{"formula": "monoclinic ordered Hf₀.₇₅Zr₀.₂₅S₂", "sg": "P2/m, monoclinic", "xc": "r2SCAN+D3(BJ)", "volume [Å³/atom]": 22.8}
{"formula": "TiNb2Pb", "sg": "P42/mmc", "xc": "HISS", "calculated band gap [eV]": 0.00}
{"formula": "rhombohedral NbNi₃", "sg": "R-3m, rhombohedral", "xc": "SevenNet-0 (machine-learned potential)", "elastic Debye temperature [K]": 340.0}
{"formula": "orthorhombic CsAgZnSe₂", "sg": "Cmme, orthorhombic", "case": "cell parameters taken from CsAuZnSe₂", "xc": "DFT (r2SCAN)", "calculated smallest direct gap [eV]": 2.500}
{"formula": "trigonal ordered Cd₀.₅Zn₀.₅O", "sg": "P3m1, trigonal", "case": "ε_[1-100] = -0.5%, uniaxial", "xc": "DFT (r2SCAN)", "energy relative to the unstrained cell [meV/atom]": 0.088, "uniaxial stress, positive in tension [GPa]": -0.382}
{"formula": "orthorhombic PbHg₃Se₃Te", "sg": "Pmm2, orthorhombic", "xc": "DFT (PBEsol)", "mean electron effective mass [m_e]": 0.20}
{"formula": "hexagonal Fe₅Si", "sg": "P-62m, hexagonal", "xc": "PBEsol+SOC", "density of states within about 0.2 eV of the Fermi level [states/eV per atom]": 1.146, "largest spin moment on one atom [μB]": 0.963, "largest orbital moment on one atom, in size [μB]": 0.028}
{"formula": "IrPtNiSi3", "sg": "Pmm2", "xc": "optB88-vdW", "calculated band gap [eV]": 0.00}
{"formula": "tetragonal CO₂", "sg": "P4₂/mnm, tetragonal", "case": "under an applied pressure of 2 GPa", "xc": "DFT (LDA)", "calculated smallest direct gap [eV]": 6.636}
{"formula": "AgRuNi2C", "sg": "P4/mmm", "xc": "MACE-MPA-0 (machine-learned potential)", "shear modulus (Hill average) [GPa]": 68.21, "Young's modulus (Hill average) [GPa]": 182.0, "elastic constant C11 [GPa]": 270.2, "elastic constant C12 [GPa]": 135.7, "elastic constant C13 [GPa]": 112.9, "elastic constant C33 [GPa]": 394.1}
{"formula": "orthorhombic W₂Mo₂CrC₅", "sg": "Amm2, orthorhombic", "case": "(001)-plane biaxial strain: -4.5%, cell clamped out of plane", "xc": "r2SCAN-L", "density of states within about 0.2 eV of the Fermi level [states/eV per atom]": 0.188}
{"formula": "monoclinic Ni₂AgCu₅", "sg": "C2/m, monoclinic", "xc": "EAM (force field)", "bulk modulus [GPa]": 115}
{"formula": "hexagonal SrAuAs", "sg": "P-6m2, hexagonal", "xc": "PET-OMAD-S (machine-learned potential)", "bulk modulus [GPa]": 61}
{"formula": "rhombohedral LuCr₂AlO₆", "sg": "R3, rhombohedral", "xc": "DFT (r2SCAN)", "remark": "doubtful", "mean electron effective mass [m_e]": 1.94}
{"formula": "Cr3HfCN3", "sg": "P4/mmm", "xc": "hybrid DFT (HSE06)", "bulk modulus [GPa]": 256}
{"formula": "BaCd3O4", "sg": "Cmmm", "xc": "DFT (r2SCAN)", "volume [Å³/atom]": 18.0}